First-principles data

[r2SCAN] MgTi2O4 [#141]: lattice parameter a = 5.999 Å, cell length c = 8.480 Å